Calculated properties

DFT-PBEsol run on (010)-oriented orthorhombic TaNbAsP surface in No. 44, 3.4 Å film (remark: doubtful: it includes the strain energy of another functional's geometry) finished: surface energy = 2.1 J/m2
DFT-PBEsol run on orthorhombic Hf2VCN2 in No. 44 (remark: not the ground state; doubtful) finished: formation energy = -1.4 eV/atom
DFT-PBEsol run on trigonal In3NPAs in No. 156, C_P defect, 1 in 4 finished: density of states within about 0.4 eV of the Fermi level = 0.140 states/eV per atom
DFT-r2SCAN run on orthorhombic TiV3O8 in No. 65, N_O defect (site 3 of 3), 1 in 16 finished: density of states within about 0.4 eV of the Fermi level = 0.244 states/eV per atom, spin polarisation near the Fermi level = 99.42 %, net spin moment of the cell = 5 μB, largest spin moment on one atom = 0.996 μB
PBE+D3 run on tetragonal GeSi2C2Sn in No. 119, Ga_Ge defect, 1 in 5 finished: density of states within about 0.4 eV of the Fermi level = 0.203 states/eV per atom
LDA (VWN) run on Fe3NiAu4 in P2/m finished: magnetic moment = 1.1 μB/atom
DFT (LDA) run on fcc Ir in Fm-3m, (110) surface, 8.2 Å film finished: work function = 5.3 eV [measured: work function 5.42 eV (fcc, single crystal, (110) face, field emission retarding potential)]
DFT-PBEsol run on In6P3As2Sb in P3m1, Te substituting for As (site 2 of 2), 1 in 6 (remark: doubtful) finished: substitution energy = 0.4 eV
DFT-PBE run on B4 MgO, O_i× defect, 36-atom cell finished: theoretical widest gap near the Fermi level = 3.215 eV, theoretical gap between filled and empty levels = 3.215 eV [measured: undoped MgO (rocksalt, Fm-3m): band gap 7.67 eV (direct)]
PET-OMAD-S (machine-learned potential) run on Sc10InGaN12 in C2/m finished: volume = 11 Å³/atom
DFT-PBEsol run on monoclinic HfTiO4 in No. 12 finished: theoretical smallest direct gap = 2.977 eV
DFT-PBEsol run on (11-20)-oriented hexagonal IrCu surface in No. 187, 5.3 Å film finished: surface energy = 2.6 J/m2
DFT-r2SCAN run on trigonal SnSi5C6 in No. 157, Fe_Si defect (site 2 of 2), 1 in 15 finished: net spin moment of the cell = 4 μB, largest spin moment on one atom = 3.304 μB
DFT-r2SCAN run on trigonal GeSi4C in No. 156, Al_Ge defect, 1 in 4 finished: substitution energy = 0.1 eV
DFT-PBE run on (11-20)-oriented rhombohedral KNaF2 surface in No. 166, 8.7 Å film finished: theoretical band gap = 4.8 eV
PBE0@PBE run on GaP, film with its surfaces parallel to the (110) planes, about 10 Å thick finished: electron affinity = 3.9 eV
DFT-PBEsol run on NaYBi in I4/mmm, (100) surface, 4.8 Å film finished: mean distance to the nearest neighbour = 3.080 Å, distance between the film's outermost nuclei = 2.515 Å, shortest distance between two atoms = 2.986 Å
PBE+D3(BJ) run on hexagonal W3MoSe8 in No. 187 finished: lattice constant a = 3.277 Å, lattice constant c = 25.51 Å
RPBE run on (001)-oriented MnP-type NiSi surface, 8.3 Å film finished: density of states within about 0.2 eV of the Fermi level = 0.440 states/eV per atom
DFT-PBEsol run on NiCdSn2 in P-3m1, (10-10) surface, 3.7 Å film finished: density of states within about 0.2 eV of the Fermi level = 0.761 states/eV per atom
DFT-PBEsol run on InSb, film with its surfaces parallel to the (10-10) planes, about 12 Å thick, with P for the outermost Sb finished: electron affinity = 4.6 eV
PET-MAD-S 1.6 (machine-learned potential) run on rhombohedral MgAl in No. 166 finished: volume = 19 Å³/atom
PET-OMAD-S (machine-learned potential) run on TaW2Mo2 in Fmm2, (010) surface, 4.5 Å film finished: surface energy = 3.0 J/m2
DFT-r2SCAN run on (100)-oriented tetragonal In5PAs4 surface in No. 119, 6.5 Å film finished: electron affinity = 4.4 eV